First-principles data

rev-vdW-DF2//r²SCAN+rVV10 predicts that tricarbonyl(1,3-cyclohexadiene)ruthenium adsorbed on α-cristobalite SiO2(101) with 4.9 single silanols per nm² (associative (non-dissociative) adsorption at 0.61 nm⁻²) (remark: the same calculation in r2SCAN+rVV10 missed its lab check) has an adsorption energy (negative if bound) of -0.57 eV.